Within hybrid DFT (HSE06), O-vacancy defect near the interface between Al2O3 and Al0.25Ga0.75N(0001) (0.8 Å into the amorphous Al2O3 from interface 1, the Ga face, (0001), of Al0.25Ga0.75N against Al2O3, total charge 0, reaction: the O vacancy + H2 → 2 H on its cations) (remark: one path at one site in one model; an end point may not be fully relaxed; the path dips below its end; the products have a lower arrangement; not checked against measurements) is found to have a reaction energy ΔEr (EFS − EIS) of -0.30 eV.
Within r2SCAN+rVV10, a Si DB with three Si nearest neighbours near the interface of Si(001)/SiO2/HfO2 (0.6 Å into the Si from interface 4, the lower (001) face of Si against SiO2, total charge 0, reaction: Si• + H2 → Si-H + H) (remark: one path at one site in one model; the released atom ends up bonded, not free; an end point may not be fully relaxed; the path dips below its end; the same calculation in HSE06 missed its lab check) is found to have a reaction energy ΔEr (EFS − EIS) of 0.33 eV.
oxygen vacancy (V_O) in the vicinity of the GeO2/Ge(001) interface (0.6 Å into the amorphous GeO2 from interface 1, total charge +1, reaction: among the atoms of Ge-H-Ge, a step that breaks Ge-H and forms Ge-Ge and O-H) was studied in DFT (r2SCAN) (remark: one path at one site in one model; may include a change elsewhere in the stack; the products have a lower arrangement; not checked against measurements), where its reaction energy ΔEr (EFS − EIS) equals 0.31 eV.
regular O atom near the a-SiO2/a-InGaZnO4 interface (1.5 Å into the amorphous SiO2 from interface 2, total charge +1, reaction: among the atoms of O-H, a step that breaks Ga-O, Zn-O, Zn-O and O-H and forms Ga-O and O-H) was studied in hybrid DFT (HSE06) (remark: one path at one site in one model; an end point may not be fully relaxed; the path dips below its start; not checked against measurements), where its reaction energy ΔEr (EFS − EIS) equals 0.14 eV.
A Si dangling bond (backed by two Si and one Ge, a model of the Pb1 centre) near the interface of SiO2 on strained Si0.75Ge0.25(001), lattice-matched in-plane to Si (1.0 Å into the Si0.75Ge0.25 from interface 1, total charge 0, reaction: Si• + HCl → Si-Cl + H) was studied in hybrid DFT (HSE06) (remark: one path at one site in one model; not checked against measurements), where its reaction energy ΔEr (EFS − EIS) equals 1.29 eV.
A Si dangling bond (backed by three Si, a centre of the Pb family) near the interface of Si2N2O on (001) silicon (0.8 Å into the Si from interface 1, total charge 0, reaction: Si-H + HF → Si-F + H2) was studied in HISS (remark: one path at one site in one model; an end point may not be fully relaxed; the path dips below its start; not checked against measurements), where its reaction energy ΔEr (EFS − EIS) equals -0.90 eV.
a normal As-As bond close to the interface between Al2O3 and the As-terminated In0.5Ga0.5As(001) surface (1.2 Å into the In0.5Ga0.5As from interface 1, the upper As-terminated (001) face of In0.5Ga0.5As against Al2O3, total charge 0, reaction: among the atoms of As-As + H2, a step that breaks As-As and H-H and forms As-H and As-H) was studied in hybrid DFT (HSE06) (remark: one path at one site in one model; not checked against measurements), where its reaction energy ΔEr (EFS − EIS) equals 0.32 eV.
Within DFT (r2SCAN), an O vacancy near the interface of amorphous Al2O3 on amorphous InGaZn4O7 (5.2 Å into the amorphous Al2O3 from interface 1, total charge +2, reaction: H in the O vacancy + H on a nearby anion → the vacancy + H2) (remark: one path at one site in one model; an end point may not be fully relaxed; may include a change elsewhere in the stack; the reactants have a lower arrangement; the products have a lower arrangement; not checked against measurements) is found to have a reaction energy ΔEr (EFS − EIS) of -0.25 eV.
Within r2SCAN+rVV10, a Ga DB backed by three N atoms near the interface of SiO2 with the polar faces of GaN (0.7 Å into the GaN from interface 1, the Ga face, (0001), of GaN against SiO2, total charge 0, reaction: among the atoms of Ga• + HCl, a step that breaks O-H and forms Ga-Cl) (remark: one path at one site in one model; the products have a lower arrangement; not checked against measurements) is found to have a reaction energy ΔEr (EFS − EIS) of 0.88 eV.
an O vacancy near the interface between monoclinic HfO2(001) and amorphous SiO2, HfO2 on top (2.2 Å into the amorphous SiO2 from interface 1, total charge 0, reaction: among the atoms of Si-Si + HF, a step that breaks Hf-F, O-Si, Si-F, Si-O and Si-H and forms Si-H and Si-F) was studied in r2SCAN+rVV10 (remark: one path at one site in one model; not checked against measurements), where its reaction energy ΔEr (EFS − EIS) equals 1.83 eV.
a Si DB backed by three N atoms near the interface of Si3N4 with the polar faces of Al0.25Ga0.75N (5.1 Å into the amorphous Si3N4 from interface 2, the N face, (000-1), of Al0.25Ga0.75N against Si3N4, total charge 0, reaction: Si• + HF → Si-F + H) was studied in LC-ωPBE (remark: one path at one site in one model; the start was held apart, and is no minimum; the path dips below its start; not checked against measurements), where its reaction energy ΔEr (EFS − EIS) equals -0.44 eV.
oxygen vacancy (V_O) in the vicinity of the Si4O5N2/Si(001) interface (0.8 Å into the amorphous Si4O5N2 from interface 1, total charge +1, reaction: among the atoms of Si-H-Si, a step that breaks Si-H and forms N-H) was studied in hybrid DFT (HSE06) (remark: one path at one site in one model; not checked against measurements), where its reaction energy ΔEr (EFS − EIS) equals 1.37 eV.